Simulation summary

Compound, Space group, System, Theory, Result
KSbF₆, "Fm3̄m, cubic", "ε = +1.5% along [001], all other strain components zero", DFT (r2SCAN), ΔE vs. the undeformed cell 0.211 meV/atom; σ_uniaxial (tensile > 0) 0.621 GPa
In₂Ga₂STe₅, "Cm, monoclinic", "(100) biaxial strain, ε_∥ = +4.5%, ε_⊥ = 0", PET-OMAD-S (machine-learned potential), ΔE vs. the undeformed cell 21.85 meV/atom; average in-plane stress (σ_xx + σ_yy)/2 (tensile > 0) 2.185 GPa
Sn, "Cmcm, orthorhombic", (001) in-plane biaxial strain of +3%, GFN1-xTB (tight binding), ΔE vs. the undeformed cell 15.38 meV/atom; average in-plane stress (σ_xx + σ_yy)/2 (tensile > 0) 2.152 GPa
Hf-Rh compound HfRh₅, "Cmmm, orthorhombic", (100) in-plane biaxial strain of +1.5%, PET-OMAD-S (machine-learned potential), ΔE vs. the undeformed cell 6.880 meV/atom; average in-plane stress (σ_xx + σ_yy)/2 (tensile > 0) 5.043 GPa